DFT results

Mn$_{2}$Au$_{2}$Te (P2$_{1}$/m) by r2SCAN+rVV10 → density 10.75 g/cm³, energy above competing phases 78 meV/atom, cohesive energy 3.74 eV/atom, states at Fermi level 0.33 per eV per atom
Mg$_{3}$SbN (P6$_{3}$/mmc) by r²SCAN → density 4.06 g/cm³, energy above competing phases 41 meV/atom, cohesive energy 3.21 eV/atom
Sc$_{2}$HfN (P3m1) by r²SCAN → density 6.81 g/cm³, energy above competing phases 35 meV/atom, cohesive energy 5.87 eV/atom, states at Fermi level 0.55 per eV per atom
SrCrO$_{3}$ (C222$_{1}$) by r2SCAN+U → density 5.28 g/cm³
Cr$_{2}$VO$_{6}$ (Cm) by r2SCAN+U → density 4.77 g/cm³, states at Fermi level 0.151 per eV per atom
Au2SnMoS6 (P1) by r2SCAN+rVV10 → density 5.84 g/cm³, energy above competing phases 48 meV/atom, cohesive energy 4.00 eV/atom
AlGe5 (P63/mmc) by r²SCAN → density 4.62 g/cm³, energy above competing phases 268 meV/atom, cohesive energy 3.56 eV/atom, states at Fermi level 0.42 per eV per atom
Ba3Ca2O5 (C2/m) by r²SCAN → density 5.32 g/cm³, energy above competing phases 44 meV/atom, cohesive energy 5.35 eV/atom
V2FeIr (Pmmm) by r²SCAN → density 10.98 g/cm³, energy above competing phases 40 meV/atom, cohesive energy 5.68 eV/atom, states at Fermi level 0.69 per eV per atom
HfWRu (Cmmm) by r²SCAN → density 15.53 g/cm³, energy above competing phases 21 meV/atom, cohesive energy 7.43 eV/atom, states at Fermi level 0.26 per eV per atom
BiTe3 (R-3m) by r2SCAN+rVV10 → density 7.14 g/cm³, energy above competing phases 35 meV/atom, cohesive energy 2.65 eV/atom
MgCrC$_{2}$O$_{6}$ (P$\bar{1}$) by r2SCAN+U+rVV10 → density 2.91 g/cm³
BaPbSn (P2$_{1}$/m) by r2SCAN+rVV10 → density 7.09 g/cm³, energy above competing phases 3 meV/atom, cohesive energy 3.61 eV/atom, states at Fermi level 0.02 per eV per atom
LiMgGaAlPbBi (Pm) by r²SCAN → density 6.26 g/cm³, energy above competing phases 54 meV/atom, cohesive energy 2.69 eV/atom, states at Fermi level 0.22 per eV per atom
MoNi4P (Pm) by r²SCAN → density 8.78 g/cm³, energy above competing phases 29 meV/atom, cohesive energy 4.89 eV/atom, states at Fermi level 0.67 per eV per atom
GeS$_{5}$ (P1) by r2SCAN+rVV10 → density 2.50 g/cm³, cohesive energy 3.38 eV/atom
FeAl$_{2}$Ge (P6$_{3}$/mmc) by r²SCAN → density 5.47 g/cm³, energy above competing phases 116 meV/atom, cohesive energy 4.00 eV/atom, states at Fermi level 0.35 per eV per atom
Zr4C3 (P4122) by r²SCAN → density 6.32 g/cm³, energy above competing phases 2 meV/atom, cohesive energy 7.45 eV/atom, states at Fermi level 0.37 per eV per atom
FeTe$_{2}$ (Pa$\bar{3}$) by r2SCAN+rVV10 → density 7.28 g/cm³, energy above competing phases 46 meV/atom, cohesive energy 3.37 eV/atom, states at Fermi level 0.56 per eV per atom; vs measured: FeTe2 (Pnnm): density 8.094 g/cm³ (300 K), cohesive energy 3.02 eV per atom (atomization enthalpy at 298 K, from formation enthalpy)
Co$_{3}$WN$_{5}$ (I4/mmm) by r²SCAN → density 7.30 g/cm³, energy above competing phases 271 meV/atom, cohesive energy 5.01 eV/atom, states at Fermi level 0.30 per eV per atom
Cr4B (Pmmm) by r²SCAN → density 6.50 g/cm³, energy above competing phases 58 meV/atom, cohesive energy 4.14 eV/atom, states at Fermi level 0.24 per eV per atom; vs measured: Cr4B (Fddd): density 6.24 g/cm³ (X-ray)
LaVF$_{7}$ (P2$_{1}$/c) by r2SCAN+U+rVV10 → density 4.35 g/cm³, energy above competing phases 11 meV/atom
Fe$_{2}$IrBe (P4/nmm) by r²SCAN → density 11.19 g/cm³, energy above competing phases 144 meV/atom, cohesive energy 5.24 eV/atom, states at Fermi level 0.51 per eV per atom
LaBiOS$_{2}$ (P4/nmm) by vdW-DF3-opt2 → density 6.26 g/cm³, energy above competing phases 2 meV/atom